| compound | symmetry | case | theory | calculated bandgap energy [eV] |
|---|---|---|---|---|
| As1 Na2 S2 Sc1 Se2 | #10 | on the lattice of Na2ScSbSe2S2 | LDA | 1.06 |
| Pt2 S2 Se4 Ti1 | #164 | +2% biaxial strain in the (0001) plane | HSE06+D3(BJ) | 0.00 |
| Au1 Bi1 Pb1 | #70 | - | r2SCAN | 0.00 |
| C8H7SbTe2 | P21 | -1% biaxial strain in the (001) plane | HSE06+D3(BJ) | 1.03 |
| Pt1 S6 Se2 Zr3 | #166 | -1.6% uniaxial strain along [0001] | HSE06 | 0.95 |
| Cd3 Pb3 S2 Se4 | #156 | - | LDA | 0.89 |
| Mo2 Se8 Sn1 Zr1 | #10 | at 4 GPa | vdW-DF-cx | 0.00 |
| Al2 Ba1 O6 Ti1 | #148 | - | HSE06 | 5.10 |